{"compound": "Ir", "space_group": "Fm-3m", "system": "solute In on the (111) surface, unreconstructed, with the B step (close-packed, with a triangular microfacet), on the vicinal (332) surface with terraces 12.5 Å wide, one In per 8.1 Å of step, with In in place of a top-layer Ir atom at the step's foot", "method": "GGA-PBEsol", "height h above the ideal (unrelaxed) step edge [angstrom]": -1.91, "signed horizontal distance from the ideal, unrelaxed step edge (downhill positive) [angstrom]": 0.99, "shortest indium-iridium distance [angstrom]": 2.67}
{"compound": "monoclinic zirconia", "system": "Pb incorporated on the Zr sublattice (Pb_Zr), total magnetic moment 0 μB for q = 0 and 1 μB for q = -1", "method": "HSE", "remark": "one charge is never the lowest (negative U)", "total mass-weighted distortion ΔQ (0/-1) [amu^½ Å]": 1.69, "maximum displacement of any atom between the q = 0 and q = -1 geometries [angstrom]": 0.16}